Calculated properties

H2O impurity (one molecule, intact or as two OH) in amorphous InGaZnO4 from a 3 K/ps quench, at a site beside a void where it rests at charge 0 as two hydroxyls, with O bonded to Zn at 2.17 Å, In at 2.21 Å, Ga at 2.31 Å, and O bonded to Ga at 1.99 Å, In at 2.15 Å by r²SCAN (remark: a learned potential made the glass; not checked against measurements, and a related check on crystals missed; one site in one model) => energy of the hydroxyl pair with respect to the undissociated molecule -0.37 eV
one added water molecule (whole or as two hydroxyls) in amorphous In-Zn oxide (In:Zn = 1:5), at a site beside a void where it rests at charge 0 as two hydroxyls, with O bonded to Zn at 2.05 Å, Zn at 2.06 Å, Zn at 2.21 Å, and O bonded to Zn at 1.95 Å, Zn at 2.01 Å, Zn at 2.05 Å by r²SCAN (remark: a learned potential made the glass; not checked against measurements, and a related check on crystals missed; one site in one model; includes a lasting rearrangement of the glass) => energy of the hydroxyl pair with respect to the undissociated molecule -0.75 eV
single water molecule incorporated molecularly or as two hydroxyl groups in amorphous indium gallium zinc oxide (In:Ga:Zn = 10:1:1), mean over sites next to voids by HSE06 (remark: a learned potential made the glass; not checked against measurements, and a related check on crystals missed) => energy of the hydroxyl pair with respect to the undissociated molecule -0.73 eV
one added water molecule (whole or as two hydroxyls) in amorphous In-Ga-Zn oxide (In:Ga:Zn = 3:1:1), at a site beside a void where it rests at charge 0 as two hydroxyls, with O bonded to In at 2.18 Å, In at 2.25 Å, In at 2.27 Å, and O bonded to In at 2.20 Å, In at 2.21 Å by r²SCAN (remark: a learned potential made the glass; not checked against measurements, and a related check on crystals missed; one site in one model) => energy of the hydroxyl pair with respect to the undissociated molecule -0.31 eV
one added water molecule (whole or as two hydroxyls) in amorphous In-Ga-Zn oxide (In:Ga:Zn = 5:1:3), at a site beside a void where it rests at charge 0 as two hydroxyls, with O bonded to In at 2.09 Å, In at 2.21 Å, and O bonded to Zn at 2.06 Å, In at 2.16 Å, In at 2.45 Å by r²SCAN (remark: a learned potential made the glass; not checked against measurements, and a related check on crystals missed; one site in one model; includes a lasting rearrangement of the glass) => energy of the hydroxyl pair with respect to the undissociated molecule -1.03 eV
one added water molecule (whole or as two hydroxyls) in amorphous In-Ga-Zn oxide (In:Ga:Zn = 4:2:3), at a site beside a void where it rests at charge 0 as two hydroxyls, with O bonded to Zn at 2.02 Å, In at 2.18 Å, In at 2.43 Å, and O bonded to Zn at 2.01 Å, Zn at 2.07 Å, In at 2.42 Å by DD-PBE0 (remark: a learned potential made the glass; not checked against measurements, and a related check on crystals missed; one site in one model) => energy of the hydroxyl pair with respect to the undissociated molecule -0.38 eV
one added water molecule (whole or as two hydroxyls) in amorphous In-Ga oxide (In:Ga = 1:5), at a site beside a void where it rests at charge 0 as two hydroxyls, with O bonded to Ga at 1.89 Å, In at 2.20 Å, Ga at 2.26 Å, and O bonded to Ga at 1.93 Å, Ga at 1.94 Å by HSE06 (remark: a learned potential made the glass; not checked against measurements, and a related check on crystals missed; one site in one model) => energy of the hydroxyl pair with respect to the undissociated molecule -0.65 eV
single water molecule incorporated molecularly or as two hydroxyl groups in amorphous indium gallium zinc oxide (In:Ga:Zn = 1:2:1), mean over sites next to voids by HISS (remark: a learned potential made the glass; not checked against measurements, and a related check on crystals missed) => energy of the hydroxyl pair with respect to the undissociated molecule -0.53 eV
one added water molecule (whole or as two hydroxyls) in amorphous In-Ga-Zn oxide (In:Ga:Zn = 2:1:2), at a site beside a void where it rests at charge 0 as two hydroxyls, with O bonded to Ga at 2.10 Å, Zn at 2.19 Å, In at 2.28 Å, and O bonded to Ga at 1.92 Å, Zn at 2.20 Å, In at 2.22 Å by DD-PBE0 (remark: a learned potential made the glass; not checked against measurements, and a related check on crystals missed; one site in one model) => energy of the hydroxyl pair with respect to the undissociated molecule 0.06 eV